First-principles data

Formula; Functional; Remark; Shortest distance to an Au atom at the most stable adsorption site [angstrom]; Height h at the preferred adsorption site, above the top atom of the clean surface [angstrom]; Bader partial charge at the energetically preferred site [e]; Adatom local spin magnetic moment, magnitude, by Hirshfeld analysis at the energetically most favourable site [μ_B]; Energy of the hcp hollow relative to the fcc hollow [eV]
individual iridium atom adsorbed on the (111) surface of gold under an equibiaxial compressive strain of 1.5%; r2SCAN+rVV10; functionals disagree on its spin; 2.56; 1.82; 0.02; 1.35; 0.085